{"formula": "the reaction CHC* → C2* + H* on Ir(111)", "xc": "r²SCAN+rVV10//rev-vdW-DF2", "remark": "the same calculation in rev-vdW-DF2 missed its lab check", "energy barrier for the surface reaction from the adsorbed initial state [eV]": 1.44}
{"formula": "decomposition of adsorbed MoF₂ to adsorbed MoF and adsorbed F on the silicon-terminated (101̄1) face of hexagonal MoSi₂", "xc": "harmonic transition-state theory on optB88-vdW//rev-vdW-DF2", "remark": "the same calculation in rev-vdW-DF2 missed its lab check on barriers; the saddle has no imaginary mode on a rigid slab; the surface itself rearranges; the saddle is mainly another motion than the bond's breaking", "log10(kf/s⁻¹) at 200 °C": 9.0, "log10(kf/s⁻¹) at 300 °C": 9.7, "log10(kf/s⁻¹) at 400 °C": 10.1, "common logarithm of the rate constant of the back reaction in s⁻¹ per site, at 300 °C and unit coverages": 5.2}
{"formula": "single O adsorbate per surface cell on the (110) surface of CsCl-type ScAl", "case": "surface area per cell: 128 Å²", "xc": "r²SCAN + Boltzmann transport", "remark": "this method missed its lab check on pure metals; the bare face reconstructs in this cell", "1 - p (0 for a specular surface)": 0.226, "direction-averaged (ρ − ρ_bulk)·d per surface of a thick film [μΩ cm nm]": 8.53, "dρ/d(1/t) per surface in the thick-film limit, J ∥ [001] [μΩ cm nm]": 7.25, "dρ/d(1/t) per surface in the thick-film limit, J ∥ [11̄0] [μΩ cm nm]": 9.78, "diffuse scattering cross-section per defect, σ_diff [Å²]": 23.7, "increase in ρt over the clean surface, normalized to 1 defect per nm² [μΩ cm nm]": 8.94}
{"formula": "amorphous phase of InGaZnO₄ (270 K/ps quench)", "case": "Ga atom (bonded to 4 O; 3.66 Å from the defect) at an O vacancy holding one H (charge +1; as H on metal; the missing O was bonded to 2 In, 1 Ga and 1 Zn; nearest metals Ga at 1.8 Å, Zn at 2.2 Å, In at 2.6 Å, In at 2.8 Å and Ga at 3.3 Å)", "xc": "HSE06 on r²SCAN geometries", "remark": "such values missed their lab check; a learned potential made the glass; the sign means little, as η is near 1", "NQCC C_Q for Ga-71 [MHz]": -13.6}